Computed values

crystal & case & functional & remark & electron barrier (interface that the polarization points away from) [eV] & electron barrier (interface that the polarization points toward) [eV] & hole barrier (interface that the polarization points away from) [eV] & hole barrier (interface that the polarization points toward) [eV] \\
\hline
a shorted capacitor of polar (Pca21) Hf0.5Zr0.5O2 (001) on Ti-ended TiN(111) and under Pd(111) & 8 cation planes thick, ordered alloy, rock-salt TiN and fcc Pd strained to fit the film, abrupt single-domain model, polarization counted from cubic fluorite, polarized away from the top interface & TASK on r2SCAN+rVV10 geometries & the same calculation in HSE06 missed its lab check; the top electrode is strained by up to 5.4%; the film became distorted at an interface & 2.49 & 0.60 & 2.78 & 4.68 \\
shorted MIM capacitor with a wurtzite Al$_{0.67}$Sc$_{0.33}$N(0001) dielectric and Mo(110) electrodes & 8 cation planes thick, ordered alloy with zigzag chains of the rarer cation, at -2% biaxial strain, bcc Mo strained to fit the film, abrupt single-domain model & TASK on r2SCAN+rVV10 geometries & the same calculation in HSE06 missed its lab check; the electrode is strained by up to 6.3% & 1.45 & 2.14 & 2.82 & 2.13 \\
polar o-phase (Pca21) Hf$_{0.5}$Zr$_{0.5}$O$_2$ (111) layer between two grounded Pt (111) contacts & 6 cation planes thick, ordered alloy, fcc Pt strained to fit the film, abrupt single-domain model, polarization counted from cubic fluorite, with 1 O removed for each outermost cation at its top interface, polarized toward the top interface & TASK on r2SCAN+rVV10 geometries & the same calculation in HSE06 missed its lab check; an electrode reconstructed; the film became polar in the plane at an interface & 2.61 & 1.44 & 2.67 & 3.84 \\
T-phase (P4mm) BaTiO$_3$ (001) layer between two grounded V (001) contacts & 17 cation planes thick, ending in BaO, bcc V strained to fit the film, started as one domain, polarity named as it started & PBEsol on r2SCAN+rVV10 geometries & the same calculation in HSE06 missed its lab check; the electrode is strained by up to 5.9%; the film split into two opposed domains, so its polarization and field are only means; carriers spilled into the film in r2SCAN+rVV10, so barriers and fields reflect a pinned band edge, not the interface; rough, as the potential in the film isn't linear & -0.46 & -0.48 & 2.21 & 2.23 \\
a shorted capacitor of wurtzite Zn0.67Mg0.33O (0001) between Zr(0001) electrodes & 8 cation planes thick, ordered alloy with zigzag chains of the rarer cation, hcp Zr strained to fit the film, single domain & RPBE on r2SCAN+rVV10 geometries & the same calculation in HSE06 missed its lab check; an interface reacted; carriers spilled into the film in r2SCAN+rVV10, so barriers and fields reflect a pinned band edge, not the interface & -0.89 & -0.07 & 2.71 & 1.88 \\
shorted MIM capacitor with a wurtzite Al$_{0.67}$Sc$_{0.33}$N(0001) dielectric and Pt(111) electrodes & 8 cation planes thick, ordered alloy with zigzag chains of the rarer cation, fcc Pt strained to fit the film, abrupt single-domain model, with 1 N removed and 1 O added for each outermost cation at its top interface, polarized away from the top interface & HSE06 band edges on the r2SCAN+rVV10 line-up & this method missed its lab check & 2.14 & 2.54 & 2.16 & 1.76 \\
shorted metal-ferroelectric-metal structure of Pca2_1 Hf$_{0.5}$Zr$_{0.5}$O$_2$(111) with Ru(0001) as top and bottom electrodes & 6 cation planes thick, ordered alloy, hcp Ru strained to fit the film, abrupt single-domain model, polarization counted from cubic fluorite, with Mo in place of all the outermost cations and 1 O added for each outermost cation at its top interface, polarized toward the top interface & HSE06 band edges on the r2SCAN+rVV10 line-up & this method missed its lab check; rough, as the potential in the film isn't linear; the film became distorted at an interface & 2.43 & 2.76 & 3.41 & 3.08 \\
T-phase (P4mm) PbZr$_{0.5}$Ti$_{0.5}$O$_3$ (001) layer between two grounded Ag (001) contacts & 16 cation planes thick, ending in (Zr,Ti)O2 below and PbO above, ordered alloy, fcc Ag strained to fit the film, single domain, polarized away from the top interface & HSE06 band edges on the r2SCAN+rVV10 line-up & this method missed its lab check; an interface reacted & 1.79 & 0.59 & 1.76 & 2.95 \\
T-phase (P4mm) BaTiO$_3$ (001) layer between two grounded Pt (001) contacts & 17 cation planes, terminated by TiO$_2$, fcc Pt lattice-matched to the film, abrupt interfaces, single-domain polarization, all outermost cations at the top interface substituted by Nb, upward polarization (toward the top) & r2SCAN+rVV10 & the same calculation in HSE06 missed its lab check & 0.41 & 0.71 & 1.82 & 1.52 \\
a shorted capacitor of polar (Pca21) Hf0.5Zr0.5O2 (001) between Si-ended CoSi2(001) electrodes & 8 cation planes thick, ordered alloy, fluorite-type CoSi2 strained to fit the film, abrupt single-domain model, polarization counted from cubic fluorite, with 1/2 O added for each outermost cation at its top interface, polarized away from the top interface & TASK on r2SCAN+rVV10 geometries & the same calculation in HSE06 missed its lab check; the electrode is strained by up to 5.1% & 3.03 & 2.06 & 2.29 & 3.25 \\
wurtzite-type Al$_{0.67}$Sc$_{0.33}$N(0001) capacitor with Ti-terminated TiN(111) electrodes at zero bias & 8-cation-plane film with zigzag chains of the minority cation, rock-salt TiN strained to the film lattice, abrupt single-domain model, top interface with W substituted for the electrode's first-plane metal, P directed toward it & LDA on r2SCAN+rVV10 geometries & the same calculation in HSE06 missed its lab check; the electrode is strained by up to 5.6%; an electrode reconstructed & 0.49 & 1.14 & 2.33 & 1.68 \\
shorted capacitor of tetragonal (P4mm) BaTiO$_3$ (001) on SrO-ended SrRuO$_3$(001) and under Pt(001) & film 17 cation planes thick, TiO$_2$-terminated, cubic perovskite SrRuO$_3$ and fcc Pt both strained to fit the film, abrupt interfaces and a single domain, polarized downward & HSE06 band edges on the r2SCAN+rVV10 line-up & this method missed its lab check; sensitive to spin; a band edge is near the Fermi level in r2SCAN+rVV10, so carriers may spill into the film & 0.77 & 0.57 & 2.56 & 2.76 \\
FE Hf$_{0.5}$Zr$_{0.5}$O$_2$ (orthorhombic, Pca21, (001) orientation) contacted on both sides by TaC(001) electrodes shorted together & ordered alloy, 8 cation layers thick, TaC (NaCl structure) strained to the film's in-plane lattice, single-domain state, abrupt interfaces, polarization zero at cubic fluorite & TASK on r2SCAN+rVV10 geometries & the same calculation in HSE06 missed its lab check; the electrode is strained by up to 5.3% & 3.22 & 1.60 & 2.14 & 3.76 \\
short-circuited TiN(111)/HfO$_2$(001)/TiN(111) capacitor with a polar Pca2_1 film and Ti-terminated electrodes & 8 cation planes thick, rock-salt TiN strained to fit the film, abrupt single-domain model, polarization counted from cubic fluorite, with 1 O added for each outermost cation at its top interface, polarized away from the top interface & PBEsol on r2SCAN+rVV10 geometries & the same calculation in HSE06 missed its lab check & 1.35 & 1.11 & 3.03 & 3.26 \\
T-phase (P4mm) PbZr$_{0.5}$Ti$_{0.5}$O$_3$ (001) layer between two grounded Rh (001) contacts & 16 cation planes thick, ending in (Zr,Ti)O2 below and PbO above, ordered alloy, fcc Rh strained to fit the film, single domain, polarized away from the top interface & r2SCAN+rVV10 & the same calculation in HSE06 missed its lab check; the electrode is strained by up to 6.0%; an interface reacted & 1.18 & 0.78 & 1.62 & 2.03 \\
T-phase (P4mm) BaTiO$_3$ (001) layer between two grounded Al (001) contacts & 17 cation planes thick, ending in BaO, fcc Al strained to fit the film, started as one domain, polarity named as it started & r2SCAN+rVV10 & the same calculation in HSE06 missed its lab check; the film split into two opposed domains, so its polarization and field are only means; an electrode reconstructed; sensitive to spin; carriers spilled into the film in r2SCAN+rVV10, so barriers and fields reflect a pinned band edge, not the interface; rough, as the potential in the film isn't linear & -0.38 & -0.40 & 2.56 & 2.57 \\
short-circuited IrO$_2$(100)/Hf$_{0.5}$Zr$_{0.5}$O$_2$(001)/IrO$_2$(100) capacitor with a polar Pca2_1 film and O-terminated electrodes & 8 cation planes thick, ordered alloy, rutile IrO2 strained to fit the film, abrupt single-domain model, polarization counted from cubic fluorite, with 1/2 N added for each outermost cation at its top interface, polarized toward the top interface & HSE06 band edges on the r2SCAN+rVV10 line-up & this method missed its lab check & 3.97 & 3.15 & 1.75 & 2.57 \\
shorted metal-ferroelectric-metal structure of Pca2_1 ZrO$_2$(001) with Pd(111) as top and bottom electrodes & 8 cation monolayers, single-domain state, abrupt contacts to face-centred cubic Pd strained onto the film, P defined relative to centrosymmetric cubic fluorite & PBEsol on r2SCAN+rVV10 geometries & the same calculation in HSE06 missed its lab check; the electrode is strained by up to 5.9% & 1.87 & 2.52 & 1.96 & 1.31 \\
short-circuited TiN(111)/Hf$_{0.5}$Zr$_{0.5}$O$_2$(001)/TiN(111) capacitor with a polar Pca2_1 film and Ti-terminated electrodes & 8 cation planes thick, ordered alloy, rock-salt TiN strained to fit the film, single domain, polarization counted from cubic fluorite, with Sn in place of all the outermost cations at its top interface, polarized away from the top interface & HSE06 band edges on the r2SCAN+rVV10 line-up & this method missed its lab check; an interface reacted; the film became distorted at an interface & 3.01 & 1.07 & 2.74 & 4.67 \\
a shorted capacitor of polar (Pca21) Hf0.5Zr0.5O2 (001) between W(110) electrodes & 8 cation planes thick, ordered alloy, bcc W strained to fit the film, abrupt single-domain model, polarization counted from cubic fluorite, with Zr in place of all the outermost cations at its top interface, polarized away from the top interface & LDA on r2SCAN+rVV10 geometries & the same calculation in HSE06 missed its lab check & 1.30 & 1.70 & 2.70 & 2.30 \\
(0001)-oriented wurtzite ZnO between short-circuited (110)-oriented RuAl electrodes & 8-cation-layer film, RuAl electrodes (CsCl structure) strained to the film's lattice, monodomain, sharp interfaces & HSE06 band edges on the r2SCAN+rVV10 line-up & this method missed its lab check; the electrode is strained by up to 6.2%; an electrode reconstructed; carriers spilled into the film in r2SCAN+rVV10, so barriers and fields reflect a pinned band edge, not the interface & -0.57 & 0.66 & 3.12 & 1.89 \\
shorted metal-ferroelectric-metal structure of Pca2_1 Hf$_{0.5}$Zr$_{0.5}$O$_2$(001) with Mo(110) as top and bottom electrodes & 8 cation planes thick, ordered alloy, bcc Mo strained to fit the film, abrupt single-domain model, polarization relative to cubic fluorite, Ta replacing the metal in the top electrode's first plane, P pointing away from the top interface & PBEsol with a finer k-mesh on r2SCAN+rVV10 geometries & the same calculation in HSE06 missed its lab check & 1.10 & 1.29 & 2.95 & 2.75 \\
Ru(0001)/w-Al$_{0.67}$Sc$_{0.33}$N(0001)/Ru(0001) junction in short circuit & 8 cation planes thick, ordered alloy with zigzag chains of the rarer cation, hcp Ru strained to fit the film, abrupt single-domain model, with 1/3 N added for each outermost cation at its top interface, polarized away from the top interface & PBEsol on r2SCAN+rVV10 geometries & the same calculation in HSE06 missed its lab check & 1.64 & 1.40 & 1.11 & 1.35 \\
short-circuited TiN(111)/ZrO$_2$(001)/TiN(111) capacitor with a polar Pca2_1 film and Ti-terminated electrodes & 8 cation planes thick, rock-salt TiN strained to fit the film, abrupt single-domain model, polarization counted from cubic fluorite, with 1/2 O added and 1/2 H added for each outermost cation at its top interface, polarized away from the top interface & TASK on r2SCAN+rVV10 geometries & the same calculation in HSE06 missed its lab check; a band edge is near the Fermi level in r2SCAN+rVV10, so carriers may spill into the film; electrons in the film probably pin an interface's barrier & 0.96 & 0.13 & 4.17 & 5.00 \\
a shorted capacitor of polar (Pca21) ZrO2 (001) between Mo(110) electrodes & 8 cation planes thick, bcc Mo strained to fit the film, abrupt single-domain model, polarization counted from cubic fluorite, with 1/2 O removed for each outermost cation at its top interface, polarized toward the top interface & r2SCAN+rVV10 & the same calculation in HSE06 missed its lab check & 1.38 & 1.04 & 3.04 & 3.39 \\
shorted capacitor of tetragonal (P4mm) PbZr0.5Ti0.5O3 (001) between Ru(0001) electrodes & 11 cation planes thick, ending in PbO, ordered alloy, hcp Ru strained to fit the film, single domain & PBEsol on r2SCAN+rVV10 geometries & the same calculation in HSE06 missed its lab check; an interface reacted & 0.65 & 1.22 & 1.74 & 1.16 \\